Calculated properties

DFT-r2SCAN predicts that an ultrathin sheet of monoclinic V₂CrS₆ [C2/m, #12] (2 layers) (remark: doubtful: the cells may differ in a second way, such as a distortion that only some of them made, so their differences needn't come from the stated change) has a density of states within about 0.2 eV of the Fermi level of 0.230 states/eV per atom, a spin polarisation near the Fermi level of 76.07 % and a largest spin moment on one atom of 2.549 μB.
AM05 predicts that substitutional gallium (Ga_Si) (site 6 of 9) in monoclinic Si [P2₁/m, #11] (1 in 36) (remark: doubtful: it includes the strain energy of another functional's geometry) has a substitution energy of 0.75 eV.
DFT-r2SCAN predicts that orthorhombic Mg₄Hf₄SbAs₃ [Amm2, #38] has a density of 7.697 g/cm³, a mean distance to the nearest neighbour of 2.772 Å, a lattice constant a of 5.916 Å, a lattice constant b of 5.933 Å, a lattice constant c of 14.23 Å and a mean distance from Sb to its 9 nearest neighbours of 2.956 Å.
DFT-r2SCAN predicts that substitutional magnesium on the tungsten site (Mg_W) in hexagonal WC [P-6m2, #187] (2.78% Mg) has a density of states within about 0.4 eV of the Fermi level of 0.204 states/eV per atom.